- a-InGaO (In:Ga = 1:1), O atom (bonded to 2 In and 1 Ga at 1.83 to 2.24 Å), undefected host, quenched structure no. 4: HSE06 on r2SCAN geometries (remark: such values missed their lab check; a learned potential made the glass) ¹⁷O NMR quadrupolar coupling parameter C_Q 3.93 MHz
- fluorine substituting for oxygen in amorphous indium zinc oxide with In:Zn = 1:5, charge +1, as a fluoride ion, with F bonded to Zn at 2.14 Å, Zn at 2.15 Å, Zn at 2.17 Å, In at 2.56 Å: r²SCAN (remark: a learned potential made the glass) maximum harmonic wavenumber ν̃_max of the defect atoms, host held fixed 280 cm⁻¹, atoms-in-molecules (AIM) charge on that fluorine atom -0.80 e
- single Li atom on freestanding 1T-PtSe2 monolayer with one Se vacancy in the top Se layer: HSE06+rVV10 on r2SCAN+rVV10 geometries (remark: the same calculation in r2SCAN+rVV10 missed its lab check) E_ads at the most favorable site, referenced to the isolated atom, positive for binding 2.90 eV, saddle-point energy for permeation relative to the free atom -1.75 eV, energy relative to an adatom on the pristine sheet at its deepest site -0.91 eV, energy at the top of the pass-through path measured from the adatom state on the pristine monolayer 0.25 eV
- InGaZnO4 (amorphous, low density, 5.24 g/cm³), H atom (of a hydroxyl; nearest O at 0.969 and 2.64 Å; its O has Zn at 2.03 Å (which has 4 O), Zn at 2.05 Å (4 O), In at 2.15 Å (5 O)) at an O vacancy holding two H (charge +2; as one H on metal and a hydroxyl; the missing O was bonded to 2 Ga and 1 Zn; nearest metals Ga at 1.8 Å, Zn at 2.0 Å, Ga at 2.7 Å, Zn at 3.1 Å and Zn at 3.6 Å): HSE06 on r2SCAN geometries (remark: such values missed their lab check, which had only other elements; a learned potential made the glass) C_Q (e²qQ/h) of ²H 0.294 MHz, EFG tensor asymmetry 0.04
- lithium metatantalate (R3c), LiNbO3-type phase, compressed in the [0001] direction under uniaxial stress conditions: r²SCAN (remark: past the first instability in r2SCAN) change in volume when compressed to 26% strain -16.7 %, change in volume when compressed to 28% strain -19.3 %, change in volume when compressed to 28.5% strain -20.1 %, change in volume when compressed to 29% strain -20.7 %, change in volume when compressed to 29.5% strain -21.4 %, change in volume when compressed to 30% strain -21.9 %
- *CH2CHCHC → *CHCHCHC + *H over Rh(211): optB88-vdW//rev-vdW-DF2 (remark: the same calculation in rev-vdW-DF2 missed its lab check) activation energy (Ea) relative to the adsorbed reactant state 0.73 eV
- organosilicate glass (SiCOH) with CH3/Si = 2/3 (Si27C18O45H54 model), one CO molecule, static, min.-energy site, 1 cell, d(center–nearest atom) = 2.77 Å in pristine glass, min. contact d(C···H) = 2.60 Å: r2SCAN+rVV10 (remark: the glass is a bond-switching model) ω_harm of the guest (highest mode, fixed host) 2180 cm⁻¹, harmonic vibrational frequency of the guest's 2nd highest mode with the glass atoms frozen 140 cm⁻¹, harmonic vibrational frequency of the guest's 3rd highest mode with the glass atoms frozen 130 cm⁻¹, 4th highest guest harmonic frequency in the frozen-host approximation 100 cm⁻¹, 5th highest guest harmonic frequency in the frozen-host approximation 80 cm⁻¹, 6th highest guest harmonic frequency in the frozen-host approximation 60 cm⁻¹
- Ni/Si-terminated NiSi(111) slab with B substituted for one of its top-layer Si atoms, lattice constants ordered b < a < c: BEEF-vdW on rescaled rev-vdW-DF2 geometries (remark: the same calculation in rev-vdW-DF2 missed its lab check on pure metals) substitutional impurity formation energy (μ_B set by gaseous BH3 minus 3/2 H2, μ_Si by bulk solid Si) -0.09 eV, segregation energy E_seg with respect to the same type of site at a depth of 4.9 Å (negative if this site is favoured) -0.54 eV
- In-substituted wurtzite GaN (16.7% cation-site substitution), (0001) film, -3% epitaxial strain, one Ga40In8N48 SQS supercell: PBEsol (remark: the same calculation in r2SCAN+rVV10 missed its lab check) εxx^∞ (x ⊥ c) 6.04, electronic contribution-only relative permittivity ε∞,33, 3 ∥ c 6.50
- amorphous 1:2:1 indium-gallium-zinc oxide, Ga atom (neighbours O at 1.84, 1.85 and 1.91 Å; nearest metal Zn at 2.71 Å; 1.87 Å from the defect) with the most spin in its sphere at an O vacancy (charge +1; the missing O was bonded to 2 In and 1 Ga; nearest metals Ga at 1.9 Å, In at 2.2 Å, In at 2.3 Å, Zn at 2.9 Å and In at 3.7 Å): r²SCAN (remark: a learned potential made the glass; this form is never the stable one in HSE06) s-orbital spin population in the atom's PAW sphere 0.084 electrons, p-orbital spin population in the atom's PAW sphere 0.088 electrons, d-projected spin population within the atomic PAW sphere 0.006 electrons
- gaseous GeCl(NH2)3⁻, doublet, anion of: triaminochlorogermane: ωB97X-D3(BJ) maximum N–Ge–N valence angle 115 degrees
- ordered In0.75Al0.25As (P-43m), Cl dopant on an As site, ordered alloy: HSE06 (remark: spin-orbit coupling matters here, and is left out) charge-state transition level (0/2+) referenced to the VBM 0.96 eV, charge-state transition level (0/2+) under the CBM 0.08 eV
- third transition state in the aqueous cleavage of the Si-O bond of Si(OH)3-OPO(OH)2 (a cluster model of phosphosilicate glass) by water, 3 further explicit waters, in pure water, associative path; at this point: Si-O breaks: ωB97M-V/SMD//B3LYP-D4 Si(central)–O(leaving) Wiberg index 0.26, IAO charge on the central Si atom 1.91 e, intrinsic atomic orbital (IAO) charge of the departing oxygen -1.00 e
- (101)-oriented alpha-cristobalite SiO2 with 4.9 Q3 Si-OH surface sites per nm², band of the Si-O stretch of OH bonded to Si (mixed with the motion of the slab's own bonds; the 2nd highest in wavenumber of 3 such; one mode per cell) at the reacting site after the step O-H* + Si(nPr)(OMe)3 → O-Si(nPr)(OMe)2* + MeOH, A_cell = 1.6 nm²: r2SCAN+rVV10 (remark: the product may have lower forms) mean internuclear distance r of the bonds taking part in the stretch 1.618 Å, Cartesian harmonic force constant k coupling the two atoms along their bond 27.5 eV/Å², weight of the assigned motion in the band 71 %
- product complex (PC) of Al(CH3)3(g) + Si(OCH3)(OSiH3)3(g) → Al(CH3O)(CH3)2(g) + Si(CH3)(OSiH3)3(g), singlet; second reactant: a molecular model of a methoxy group; surface modeled: silica: PBE0-D3(BJ)//ωB97X-D3(BJ) (remark: not checked against measurements) relative enthalpy ΔH at 298 K (isolated reactants taken as zero) -115.6 kJ mol⁻¹
- α-SnO (P4/nmm), Sb on Sn's site: HSE06 + a hydrogenic model with r2SCAN's band mass (remark: an unsure finite-size correction; this method missed its lab check) charge-state transition level (0/+) referenced to the VBM 0.33 eV, charge-state transition level (0/+) under the CBM 0.01 eV
- Co(0001) (clean surface), reaction MoCl5 → MoCl4* + Cl* at a full inhibitor layer of bis(dimethylamino)dimethylsilane (bound by SiMe2(NMe2)2 → SiC6H17N2* + ½ H2; 0.7 per nm²), at a gas pressure of 10 Pa, in a 1.47 nm² simulation cell: transition-state theory on r2SCAN+rVV10 (remark: not checked against measurements; other bonds change too; with estimated vibrations) log10(r_net / s⁻¹) per site at 250 °C, competing reactions neglected 4.1, log10(r_net / s⁻¹) per site at 400 °C, competing reactions neglected 4.1, log10(r_net / s⁻¹) per site at 550 °C, competing reactions neglected 4.0
- CHF3 on the fully Si–H terminated Si(110) surface, coverage 0.80 × 10¹⁴ cm⁻², molecular state: RPBE-D3//r2SCAN+rVV10 (remark: not checked against measurements) binding energy to the surface (negative if bound) -0.12 eV
- amorphous 3:2:1 indium-gallium-zinc oxide, O atom (bonded to 3 In and 1 Zn; 3.04 Å from the defect) at interstitial H (charge +1; as a hydroxyl; nearest metals In at 2.4 Å, In at 2.6 Å, Ga at 2.6 Å, Ga at 2.6 Å and Zn at 2.7 Å): r²SCAN (remark: not checked against measurements; a learned potential made the glass; without the cell's charged background, about 0.2 eV higher per unit of positive charge; with the core hole its sign may differ) initial-state O 1s core-level shift (CLS) from the mean O binding energy in the defect-free film -0.07 eV, initial-state contribution to the O 1s binding energy shift, referenced to the same atom with no defect present 0.22 eV
- benzotriazole adsorbed on bare Ir(111), coverage 0.98 × 10¹⁴ cm⁻², molecular state: r2SCAN+rVV10 surface distortion energy 0.54 eV, E(adsorbate in adsorbed geometry) − E(relaxed free adsorbate) 2.42 eV, interaction energy of the deformed adsorbate and surface -5.27 eV, dispersion component of the adsorption energy from the nonlocal correlation functional -1.02 eV
- Lu-substituted wurtzite Al0.83Sc0.17N (4.17% cation-site substitution), cell relaxed to zero stress, single Al38Sc8Lu2N48 SQS, lowest-energy polarization inversion path found with no imposed uniformity, 48 f.u.: HSE06 on r2SCAN+rVV10 geometries calculated band gap (at the transition state) 4.39 eV
- Si-terminated C49-TiSi2(021) with one Ti atom 1.0 Å below the surface replaced by C, axes a < c < b, C relaxes off the site: r2SCAN+rVV10 on rescaled rev-vdW-DF2 geometries (remark: the same calculation in rev-vdW-DF2 missed its lab check on pure metals; the real surface would probably be partly covered by its own adatoms; metastable, as a structure with a displaced host atom lies lower) E_sub (C from CH4(g) − 2 H2(g), Ti to Ti(s)) 5.05 eV, segregation energy E_seg with respect to the same type of site at a depth of 4.5 Å (negative if this site is favoured) -0.87 eV
- bare Ni(111), ordered monolayer of the thiol C2H6S (R-SH → RS* + ½ H2, R = ethyl), 3.85 molecules per nm², 1 per cell: rev-vdW-DF2 (remark: this kind of calculation missed its lab check) ML thickness (top atom of uncoated substrate to top atom of film, leaving out H) 3.4 Å
- β-ZrF4(100) with one added ZrF4 unit, reaction Zr(CH3)* + F* + CH4(g) → Zr(CH3)2* + HF(g) at the added Zr atom (originally bonded to 6 F), 1.54 nm² cell: rev-vdW-DF2//r2SCAN+rVV10 (remark: not checked against measurements) ligand uptake energy (negative = exothermic) 2.50 eV